DFT results

Ca2GaTaO6 (I4/m) / SevenNet-0 (machine-learned potential) / largest normal-mode wavenumber at the simulation cell's Brillouin-zone center 816.0 cm⁻¹
AlCu (R-3m), neutral Cu-on-Al antisite, 32-atom cell, Cu-rich / PBE / energy of formation -0.20 eV
(110)-oriented PtNiSi₂ surface (P4mm), 6.9 Å film / PBEsol / mean density of states in a window of roughly ±0.2 eV centred on E_F 0.275 states/eV per atom
Ag₇Au₅In₂Sn₂ (I4̄2m) / r2SCAN+D3(BJ) (remark: doubtful: it includes the strain energy of another functional's geometry) / formation energy from the elements -0.07 eV/atom
(100)-oriented PtNiGeSi surface (P2₁), 4.9 Å film / PBEsol (remark: doubtful: it includes the strain energy of another functional's geometry) / surface energy σ 0.86 J/m^2
Ti₂NbAl₉ (C2/m), neutral Nb-on-Ti antisite defect, 36-atom cell, from the pure elements / PBE (remark: doubtful: it includes the strain energy of another functional's geometry) / energy of formation -0.11 eV
RuPdSi₄ (R3̄m), neutral Si-on-Pd antisite defect, 24-atom cell, from the pure elements / PBE (remark: doubtful: it includes the strain energy of another functional's geometry) / energy of formation 1.56 eV
ordered W₀.₄Mo₀.₆N (P6̄m2) / PBEsol / a-axis lattice constant 2.845 Å / lattice parameter c 14.26 Å
Cu2MnSiS4 (Pmn21) / PBE (remark: doubtful) / hole eff. mass (directional harmonic avg.) 0.658 m_e
(101̄1)-oriented TiO₂ surface (P3₁21), 7.8 Å film / r2SCAN / computed direct gap E_g,dir 3.975 eV [expt.: bulk TiO2 (anatase, I41/amd): smallest direct gap = 3.5 eV]
ZnIn₂ (I4/mcm), Cd atom occupying a Zn lattice site, 12.5% Cd / PBEsol / atomic volume change ΔΩ/Ω_0 1.887 %
InLiO (P4/mmm), Hg atom occupying an In lattice site, 1 in 8 / PBEsol / a-axis lattice constant 2.963 Å / lattice parameter c 4.534 Å / average distance from the dopant site to its 2 nearest neighbors 2.535 Å / atomic volume change ΔΩ/Ω_0 0.300 %